La3Ni7Ge4 (No. 12) | r2SCAN | imaginary part of the dielectric constant due to interband transitions at 0.5 eV 61 | imaginary part of the dielectric constant due to interband transitions at 0.75 eV 39 | imaginary part of the dielectric constant due to interband transitions at 1 eV 35 | imaginary part of the dielectric constant due to interband transitions at 1.25 eV 30 | imaginary part of the dielectric constant due to interband transitions at 1.5 eV 28 | imaginary part of the dielectric constant due to interband transitions at 2 eV 20
LaAgSn (No. 62) | r2SCAN | imaginary part of the dielectric constant due to interband transitions at 0.5 eV 18 | imaginary part of the dielectric constant due to interband transitions at 0.75 eV 21 | imaginary part of the dielectric constant due to interband transitions at 1 eV 20 | imaginary part of the dielectric constant due to interband transitions at 1.25 eV 26 | imaginary part of the dielectric constant due to interband transitions at 1.5 eV 26 | imaginary part of the dielectric constant due to interband transitions at 2 eV 19
SrFeOsO6 (No. 149) | r²SCAN+U | imaginary part of the dielectric constant due to interband transitions at 0.5 eV 7.9 | imaginary part of the dielectric constant due to interband transitions at 0.75 eV 2.5 | imaginary part of the dielectric constant due to interband transitions at 1 eV 0.09 | imaginary part of the dielectric constant due to interband transitions at 1.25 eV 0.25 | imaginary part of the dielectric constant due to interband transitions at 1.5 eV 2.1 | imaginary part of the dielectric constant due to interband transitions at 2 eV 1.8
ScRhPdPt (Pmmm) | r2SCAN | imaginary part of the dielectric constant due to interband transitions at 0.5 eV 39 | imaginary part of the dielectric constant due to interband transitions at 0.75 eV 43 | imaginary part of the dielectric constant due to interband transitions at 1 eV 38 | imaginary part of the dielectric constant due to interband transitions at 1.25 eV 33 | imaginary part of the dielectric constant due to interband transitions at 1.5 eV 24 | imaginary part of the dielectric constant due to interband transitions at 2 eV 17
ordered BaPd2Sb0.5As1.5 (No. 115) | r2SCAN | imaginary part of the dielectric constant due to interband transitions at 0.5 eV 72 | imaginary part of the dielectric constant due to interband transitions at 0.75 eV 33 | imaginary part of the dielectric constant due to interband transitions at 1 eV 30 | imaginary part of the dielectric constant due to interband transitions at 1.25 eV 19 | imaginary part of the dielectric constant due to interband transitions at 1.5 eV 11 | imaginary part of the dielectric constant due to interband transitions at 2 eV 6.8
TaNiIr (No. 194) | r2SCAN | imaginary part of the dielectric constant due to interband transitions at 0.5 eV 44 | imaginary part of the dielectric constant due to interband transitions at 0.75 eV 44 | imaginary part of the dielectric constant due to interband transitions at 1 eV 33 | imaginary part of the dielectric constant due to interband transitions at 1.25 eV 34 | imaginary part of the dielectric constant due to interband transitions at 1.5 eV 28 | imaginary part of the dielectric constant due to interband transitions at 2 eV 17
Sc3TiRh4 (No. 123) | r2SCAN | imaginary part of the dielectric constant due to interband transitions at 0.5 eV 88 | imaginary part of the dielectric constant due to interband transitions at 0.75 eV 52 | imaginary part of the dielectric constant due to interband transitions at 1 eV 31 | imaginary part of the dielectric constant due to interband transitions at 1.25 eV 22 | imaginary part of the dielectric constant due to interband transitions at 1.5 eV 18 | imaginary part of the dielectric constant due to interband transitions at 2 eV 12
Rh3Te2 (No. 72) | r2SCAN | imaginary part of the dielectric constant due to interband transitions at 0.5 eV 47 | imaginary part of the dielectric constant due to interband transitions at 0.75 eV 38 | imaginary part of the dielectric constant due to interband transitions at 1 eV 34 | imaginary part of the dielectric constant due to interband transitions at 1.25 eV 29 | imaginary part of the dielectric constant due to interband transitions at 1.5 eV 30 | imaginary part of the dielectric constant due to interband transitions at 2 eV 23
Mg5ZrAg6 (No. 71) | r2SCAN | imaginary part of the dielectric constant due to interband transitions at 3 eV 6.4 | imaginary part of the dielectric constant due to interband transitions at 5 eV 4.0
CuBrCl3 (P-1) | r²SCAN+rVV10 | imaginary part of the dielectric constant due to interband transitions at 3 eV 4.3 | imaginary part of the dielectric constant due to interband transitions at 5 eV 0.73
CaRu2Ga3 (No. 191) | r2SCAN | imaginary part of the dielectric constant due to interband transitions at 3 eV 7.8 | imaginary part of the dielectric constant due to interband transitions at 5 eV 6.6
Ti8C3N2 (No. 12) | r2SCAN | imaginary part of the dielectric constant due to interband transitions at 3 eV 12 | imaginary part of the dielectric constant due to interband transitions at 5 eV 9.2
Dy5Au2Bi (No. 140) | r2SCAN | imaginary part of the dielectric constant due to interband transitions at 3 eV 9.0 | imaginary part of the dielectric constant due to interband transitions at 5 eV 7.6
SrLa3Co (No. 65) | r2SCAN | imaginary part of the dielectric constant due to interband transitions at 0.5 eV 80 | imaginary part of the dielectric constant due to interband transitions at 0.75 eV 48 | imaginary part of the dielectric constant due to interband transitions at 1 eV 32 | imaginary part of the dielectric constant due to interband transitions at 1.25 eV 25 | imaginary part of the dielectric constant due to interband transitions at 1.5 eV 20 | imaginary part of the dielectric constant due to interband transitions at 2 eV 17
ordered NiGa0.2Al0.8 (No. 123) | r2SCAN | imaginary part of the dielectric constant due to interband transitions at 0.5 eV 7.2 | imaginary part of the dielectric constant due to interband transitions at 0.75 eV 2.2 | imaginary part of the dielectric constant due to interband transitions at 1 eV 1.7 | imaginary part of the dielectric constant due to interband transitions at 1.25 eV 3.4 | imaginary part of the dielectric constant due to interband transitions at 1.5 eV 4.0 | imaginary part of the dielectric constant due to interband transitions at 2 eV 6.2
ScIrCuAl (No. 216) | r2SCAN | imaginary part of the dielectric constant due to interband transitions at 3 eV 12 | imaginary part of the dielectric constant due to interband transitions at 5 eV 12
Pd2Au3Ga2 (No. 12) | r2SCAN | imaginary part of the dielectric constant due to interband transitions at 0.5 eV 71 | imaginary part of the dielectric constant due to interband transitions at 0.75 eV 41 | imaginary part of the dielectric constant due to interband transitions at 1 eV 26 | imaginary part of the dielectric constant due to interband transitions at 1.25 eV 18 | imaginary part of the dielectric constant due to interband transitions at 1.5 eV 13 | imaginary part of the dielectric constant due to interband transitions at 2 eV 9.7
Mg5AgIn6 (No. 71) | r2SCAN | imaginary part of the dielectric constant due to interband transitions at 3 eV 6.5 | imaginary part of the dielectric constant due to interband transitions at 5 eV 1.4
NiRh2Ir (No. 139) | r2SCAN | imaginary part of the dielectric constant due to interband transitions at 0.5 eV 183 | imaginary part of the dielectric constant due to interband transitions at 0.75 eV 133 | imaginary part of the dielectric constant due to interband transitions at 1 eV 115 | imaginary part of the dielectric constant due to interband transitions at 1.25 eV 101 | imaginary part of the dielectric constant due to interband transitions at 1.5 eV 64 | imaginary part of the dielectric constant due to interband transitions at 2 eV 38
SrSb2 (No. 11) | r²SCAN+rVV10 | imaginary part of the dielectric constant due to interband transitions at 0.5 eV 10 | imaginary part of the dielectric constant due to interband transitions at 0.75 eV 8.7 | imaginary part of the dielectric constant due to interband transitions at 1 eV 13 | imaginary part of the dielectric constant due to interband transitions at 1.25 eV 21 | imaginary part of the dielectric constant due to interband transitions at 1.5 eV 20 | imaginary part of the dielectric constant due to interband transitions at 2 eV 17
RhPdBi2 (No. 164) | r2SCAN | imaginary part of the dielectric constant due to interband transitions at 3 eV 12 | imaginary part of the dielectric constant due to interband transitions at 5 eV 5.8
V2GaN (No. 160) | r2SCAN | imaginary part of the dielectric constant due to interband transitions at 0.5 eV 70 | imaginary part of the dielectric constant due to interband transitions at 0.75 eV 37 | imaginary part of the dielectric constant due to interband transitions at 1 eV 26 | imaginary part of the dielectric constant due to interband transitions at 1.25 eV 27 | imaginary part of the dielectric constant due to interband transitions at 1.5 eV 25 | imaginary part of the dielectric constant due to interband transitions at 2 eV 17
LaMgPd (Pnma) | r2SCAN | imaginary part of the dielectric constant due to interband transitions at 3 eV 8.7 | imaginary part of the dielectric constant due to interband transitions at 5 eV 5.5
MgZrTa (No. 67) | r2SCAN | imaginary part of the dielectric constant due to interband transitions at 3 eV 13 | imaginary part of the dielectric constant due to interband transitions at 5 eV 9.4
La6Mg5Ag (No. 65) | r2SCAN | imaginary part of the dielectric constant due to interband transitions at 0.5 eV 44 | imaginary part of the dielectric constant due to interband transitions at 0.75 eV 32 | imaginary part of the dielectric constant due to interband transitions at 1 eV 31 | imaginary part of the dielectric constant due to interband transitions at 1.25 eV 33 | imaginary part of the dielectric constant due to interband transitions at 1.5 eV 27 | imaginary part of the dielectric constant due to interband transitions at 2 eV 15
Mg4Pd15Sb (P4/mmm) | r2SCAN | imaginary part of the dielectric constant due to interband transitions at 0.5 eV 109 | imaginary part of the dielectric constant due to interband transitions at 0.75 eV 55 | imaginary part of the dielectric constant due to interband transitions at 1 eV 38 | imaginary part of the dielectric constant due to interband transitions at 1.25 eV 28 | imaginary part of the dielectric constant due to interband transitions at 1.5 eV 23 | imaginary part of the dielectric constant due to interband transitions at 2 eV 20
Sc2AuZn (No. 225) | r2SCAN | imaginary part of the dielectric constant due to interband transitions at 0.5 eV 63 | imaginary part of the dielectric constant due to interband transitions at 0.75 eV 17 | imaginary part of the dielectric constant due to interband transitions at 1 eV 9.0 | imaginary part of the dielectric constant due to interband transitions at 1.25 eV 9.4 | imaginary part of the dielectric constant due to interband transitions at 1.5 eV 8.6 | imaginary part of the dielectric constant due to interband transitions at 2 eV 9.5
YRuCuSi2 (No. 119) | r2SCAN | imaginary part of the dielectric constant due to interband transitions at 3 eV 8.7 | imaginary part of the dielectric constant due to interband transitions at 5 eV 7.3
NiRh3In4 (No. 139) | r2SCAN | imaginary part of the dielectric constant due to interband transitions at 3 eV 9.2 | imaginary part of the dielectric constant due to interband transitions at 5 eV 9.6
Mn2Co2NiPtGa2 (No. 115) | r2SCAN | imaginary part of the dielectric constant due to interband transitions at 3 eV 15 | imaginary part of the dielectric constant due to interband transitions at 5 eV 8.0
MoPd5Pt2 (No. 55) | r2SCAN | imaginary part of the dielectric constant due to interband transitions at 0.5 eV 112 | imaginary part of the dielectric constant due to interband transitions at 0.75 eV 95 | imaginary part of the dielectric constant due to interband transitions at 1 eV 94 | imaginary part of the dielectric constant due to interband transitions at 1.25 eV 74 | imaginary part of the dielectric constant due to interband transitions at 1.5 eV 64 | imaginary part of the dielectric constant due to interband transitions at 2 eV 35
PtAgAu2 (No. 123) | r2SCAN | imaginary part of the dielectric constant due to interband transitions at 3 eV 8.8 | imaginary part of the dielectric constant due to interband transitions at 5 eV 5.5